Calculated properties

Cl substituting for Se (next to 4 Cr) in MgCr5Se8 (I-4m2) (1 in 16) was studied in PET-OMat-S (machine-learned potential), where its substitution energy equals -0.41 eV.
Cd replacing In (Cd_In) in CsCl-type RhIn (substituted fraction x = 1/16) was studied in vdW-DF-cx (remark: doubtful: it includes the strain energy of another functional's geometry), where its substitution energy equals 0.19 eV.
Te replacing Bi (Te_Bi) in cubic Y4Sb3Bi (Pm-3m, #221) (substituted fraction x = 1/4) was studied in r2SCAN+D3(BJ)-ATM (remark: doubtful), where its substitution energy equals -1.29 eV.
Y replacing Lu (Y_Lu) in tetragonal LuPt2Si2 (P4/nmm, #129) (substituted fraction x = 1/8) was studied in r2SCAN, where its substitution energy equals -0.44 eV.
Within r2SCAN, Sn replacing Al (Sn_Al) (9-fold site) in trigonal La3NiAl5 (P31m, #157) (substituted fraction x = 1/15) is found to have a substitution energy of -0.74 eV.
Within N12, As substituting for Se (2-fold site) in PtTeSe4 (C2/m) (1 in 24) (remark: doubtful: it includes the strain energy of another functional's geometry) is found to have a substitution energy of 0.09 eV.
In replacing Mg (In_Mg) (site 2 of 2) in tetragonal Mg2SnSiAs4 (I-4, #82) (substituted fraction x = 1/10) was studied in r2SCAN, where its substitution energy equals 1.69 eV.
Sc substituting for Ca (site 3 of 3) in Ca5Ga2N4 (P21/c) (1 in 20) was studied in r2SCAN, where its substitution energy equals -1.86 eV.
Within PBEsol, Hg replacing Al (Hg_Al) in AlSb (aluminum antimonide) (substituted fraction x = 1/27) is found to have a substitution energy of 0.95 eV.
Within MACE-MPA-0 (machine-learned potential), Sn replacing Si (Sn_Si) in beta-molybdenum disilicide (P6222, #180) (substituted fraction x = 1/18) is found to have a substitution energy of 2.48 eV.
Within N12, Cd replacing Al (Cd_Al) in orthorhombic Pt2Al (Pnma, #62) (substituted fraction x = 1/8) is found to have a substitution energy of 2.18 eV.
Within optB88-vdW, Cl replacing S (Cl_S) in tetragonal Pb2SSe (P4mm, #99) (substituted fraction x = 1/8) (remark: doubtful: it includes the strain energy of another functional's geometry) is found to have a substitution energy of -0.72 eV.
Within PBEsol, Ge replacing Ga (Ge_Ga) in orthorhombic TiPt2Ga (Pmmn, #59) (substituted fraction x = 1/8) is found to have a substitution energy of 0.53 eV.
N replacing S (N_S) (site 3 of 4) in triclinic LiMoS2 (P-1, #2) (substituted fraction x = 1/24) was studied in r2SCAN, where its substitution energy equals 2.04 eV.
Within r2SCAN+rVV10+SOC, Pb replacing W (Pb_W) in monoclinic WB (tungsten monoboride) (C2/c, #15) (substituted fraction x = 1/14) (remark: doubtful: it includes the strain energy of another functional's geometry) is found to have a substitution energy of 7.40 eV.
Te replacing Sb (Te_Sb) (site 2 of 5) in monoclinic BeSb2 (C2/c, #15) (substituted fraction x = 1/32) was studied in r2SCAN+D3(BJ)-ATM, where its substitution energy equals 0.30 eV.
Te replacing I (Te_I) (site 1 of 3) in monoclinic CsBe2I5 (C2, #5) (substituted fraction x = 1/20) was studied in HSE06, where its substitution energy equals 1.80 eV.
Ir replacing Pt (Ir_Pt) (site 1 of 4) in tetragonal V2Pt9Ag (P4/mmm, #123) (substituted fraction x = 1/18) was studied in MACE-MPA-0 (machine-learned potential), where its substitution energy equals 0.74 eV.
Within r2SCAN+SOC, Ag replacing Cu (Ag_Cu) in tetragonal MgPd9Cu2 (P4/mmm, #123) (substituted fraction x = 1/8) (remark: doubtful: it includes the strain energy of another functional's geometry) is found to have a substitution energy of 0.18 eV.
Within r2SCAN+SOC, W replacing Ti (W_Ti) (site 1 of 5) in tetragonal Ti5Ta3N4 (P4mm, #99) (substituted fraction x = 1/20) (remark: doubtful: it includes the strain energy of another functional's geometry) is found to have a substitution energy of 0.34 eV.
Ru replacing Co (Ru_Co) in cubic FeCoNiAl (F-43m, #216) (substituted fraction x = 1/8) was studied in LDA (remark: doubtful: it includes the strain energy of another functional's geometry), where its substitution energy equals 0.30 eV.
Within HSE06, Sr substituting for Ba in Ba4O3 (P-43m) (1 in 16) is found to have a substitution energy of -0.04 eV.
Ta replacing Cr (Ta_Cr) in C40 chromium disilicide (substituted fraction x = 1/9) was studied in r2SCAN+rVV10, where its substitution energy equals 0.34 eV.
La replacing Sr (La_Sr) (13-fold site) in tetragonal BaSr3Zn2 (P4mm, #99) (substituted fraction x = 1/12) was studied in PBEsol (remark: doubtful), where its substitution energy equals 0.11 eV.